Calculated properties

* V3Mo3Sb2 (space group R32): HISS computed band gap Eg 0.0 eV
* BaGeP2 (space group No. 122): evGW0@r2SCAN computed band gap Eg 1.3 eV
* Al4PtRh3 (space group No. 47): HSE12 computed band gap Eg 0.0 eV
* MoNi2 (space group No. 227): OFR2 computed band gap Eg 0.0 eV
* Ag2S4SiZn (space group No. 82): hybrid DFT (HSE06) computed band gap Eg 2.8 eV [measured: Ag2S4SiZn (monoclinic, Pc): band gap 3.28 eV (direct)]
* Au8NbW (space group No. 65): rev-vdW-DF2 computed band gap Eg 0.0 eV
* Zr3BN (space group R-3), on the lattice of Zr3CN: DFT-LDA computed band gap Eg 0.0 eV
* yttrium(III) selenide (space group No. 12), +3% (001) biaxial strain: SCAN0 computed band gap Eg 3.0 eV
* MoSe3TeZr (space group No. 156), [1-100], [0001] shear strain component = +4.5%: LDA (VWN) computed band gap Eg 0.0 eV
* LuO7Si2Y (space group No. 5): hybrid DFT (HSE06) computed band gap Eg 6.6 eV
* Cu3RbSeTe (space group No. 156): DD-PBE0 computed band gap Eg 2.7 eV
* GaAl2P2As (space group I-4m2), +4.5% biaxial strain in the (001) plane: r2SCAN+D3(BJ) computed band gap Eg 1.3 eV
* C2Fe2La (space group No. 139), +3% (001) biaxial strain: hybrid DFT (HSE06) computed band gap Eg 0.0 eV
* Sr2CdO3 (space group I4/mmm), at 4 GPa: B3PW91 computed band gap Eg 3.3 eV
* As5Ga3In3Sb (space group No. 25): hybrid DFT (HSE06) computed band gap Eg 0.3 eV
* CsKAgSb (space group Ama2): DFT-LDA computed band gap Eg 1.0 eV